Calculated properties

At the rSCAN level, triclinic Zr4TaNbW2C8 in P-1 (remark: doubtful: it includes the strain energy of another functional's geometry) shows a ΔE_f of -0.7 eV per atom.
According to GGA-PBE, vanadium on the Ta site in tetragonal TaCo2Ag in P4/mmm (25% V doping) has a unit-cell edge length a of 3.991 Å, a unit-cell parameter c of 3.372 Å, a mean dopant-site bond length (CN = 12) of 2.647 Å and a ΔV/V (per-atom volumes) of -1.762 %.
According to GGA-PBE, CdMg2ZnO4 in Amm2 has a calculated band gap of 1.6 eV.
In the lab, bulk MgTiO3 (geikielite, R-3) shows a band gap of 3.7 eV. At the GLLB-SC level, the (0001) surface plane of geikielite (magnesium metatitanate) (4.6 Å thick layer) shows a calculated band gap of 6.1 eV.
According to MS2, a neutral vacant Si site (VSi) in β-cristobalite silicon dioxide in I-42d (biaxially strained by +1% in the (001) plane, cell of 24 atoms) has a total spin magnetic moment of the cell of 4 μ_B and a largest atomic spin magnetic moment of 0.517 μ_B.
According to HSE06@PBE, a sheet of Al2TeSe in R3m (1 layer) (remark: doubtful) has a valence band maximum below the vacuum level of 5.6 eV.
According to GGA-PBE, a neutral vacant Pb site (VPb) (site 2 of 3) in tetragonal Pb6SnSe7 in I4/mmm (28-atom supercell) has an average outward breathing displacement of the defect's nearest neighbours of 0.040 Å and a largest host-atom relaxation distance of 0.318 Å.
At the GGA-PBEsol level, Bi on the Si site (BiSi) in cubic MoSi in P213 (12.5% Bi doping) shows a mean density of states in a window of roughly ±0.4 eV centred on E_F of 0.618 states/eV per atom.